First-principles data

r²SCAN gives monoclinic Cd2RhF8 in C2/m an energy above hull of 9 meV/atom, a cohesive energy of 3.46 eV/atom and a density of 5.55 g/cm³.

r²SCAN gives tetragonal ZrS in I4_1md an energy of formation of -1.8 eV per atom.

r²SCAN predicts that Ag2Bi2SeS3 in Imm2 has a mean Bader basin volume (Ag) of 20.1 Å³, a mean Bader basin volume (Bi) of 21.8 Å³, a mean Bader basin volume (Se) of 27.0 Å³ and a mean Bader basin volume (S) of 25.1 Å³.

r²SCAN+rVV10 gives triclinic TlAg2OsCl8 in P-1 a sizes of spin moments (with spin-orbit coupling, Os) of 1.28 μB.